Simulation summary

When trigonal TlGe$_{2}$Te$_{3}$ (space group P$\bar{3}$1m) is calculated with r²SCAN+rVV10, the formation energy is -0.1 eV per atom. When SrGe8O2 (space group P-3m1) is calculated with HSE06, the formation energy is -0.8 eV per atom. When orthorhombic PtCo$_{3}$ (space group Pmmn) is calculated with r²SCAN, the formation energy is -0.1 eV per atom. When cubic CsSb$_{2}$O$_{6}$ (space group Fd$\bar{3}$m) is calculated with r²SCAN+rVV10, the formation energy is -1.6 eV per atom. When cubic Pb$_{3}$GeO$_{4}$ (space group I$\bar{4}$3m) is calculated with r²SCAN, the formation energy is -1.0 eV per atom. We ran r²SCAN on SrSb3 (space group C2/m) and found that its formation energy is -0.6 eV per atom. When monoclinic Be$_{5}$Te$_{4}$S (space group P2$_{1}$) is calculated with r²SCAN+rVV10, the formation energy is -0.6 eV per atom. When rhombohedral Mo$_{4}$N$_{2}$H (space group R3m) is calculated with PBEsol, the formation energy is -0.4 eV per atom. When monoclinic VTe$_{2}$ (space group C2/m) is calculated with r²SCAN+D4, the formation energy is -0.5 eV per atom. When monoclinic MnCo$_{2}$CaO$_{6}$ (space group Cm) is calculated with r²SCAN, the formation energy is -2.0 eV per atom. When BiSbPo (space group P3m1) is calculated with r²SCAN+rVV10, the formation energy is 0.0 eV per atom. When monoclinic LiTiO$_{5}$As (space group C2/c) is calculated with HSE06+D3, the formation energy is -2.2 eV per atom. We ran r²SCAN on HfTa13C7 (space group P3) and found that its formation energy is -0.7 eV per atom. We ran r²SCAN on monoclinic Ti$_{2}$InO$_{5}$ (space group C2/m) and found that its formation energy is -2.9 eV per atom. We ran r²SCAN on Li2GaAlSi2 (space group P-4m2) and found that its formation energy is -0.2 eV per atom. We ran r²SCAN+rVV10 on BPH4 (space group Pmma) and found that its formation energy is -0.2 eV per atom.